First-principles data

## H interstitial in amorphous InGaZnO4 (cooling rate 270 K/ps), EF = E_CBM, μ = ½E(H2)
DD-PBE0 results
remark: a learned potential made the glass; the activation energy is too high, to judge by measurements
sample-to-sample σ of the lowest-site formation energy plus long-range migration barrier, q = +1: 0.14 eV